1. InRb2KCl6 in R-3, using the Cs2KInCl6 cell parameters: TPSSh theoretical band gap 4.86 eV
2. monoclinic Zn<sub>3</sub>PI<sub>3</sub> in Pm, #6, uniaxial ε_[100] = -3.6%, ε<sub>⊥</sub> = 0: r2SCAN mean distance to the nearest neighbour 2.455 Å, shortest distance from Zn to its first shell of neighbours 2.276 Å, longest distance from Zn to its first shell of neighbours 2.303 Å